According to ωB97X-D3(BJ), the gas-phase protolysis Rh(C2H4)2Cp + HI → Rh(C2H4)2I + CpH has a distance between the newly bonded Rh and I atoms in the first product of 2.56 angstrom, a Mayer bond order between the newly bonded Rh and I atoms in the first product of 0.90, a Hirshfeld atomic charge of rhodium in product 1 of 0.33 e, a H-C distance (new bond, second product) of 1.11 angstrom and a MBO of the newly formed H–C bond in product 2 of 0.92.

At the ωB97X-D3(BJ) level, the gas-phase protolysis Rh(acac)3 + HI → Rh(acac)2I + Hacac (Hacac: acetylacetone (enol), acac: acetylacetonate) shows a distance between the newly bonded Rh and I atoms in the first product of 2.50 angstrom, a Mayer bond order between the newly bonded Rh and I atoms in the first product of 1.16, a Hirshfeld atomic charge of rhodium in product 1 of 0.48 e, a H-O distance (new bond, second product) of 1.01 angstrom and a MBO of the newly formed H–O bond in product 2 of 0.86.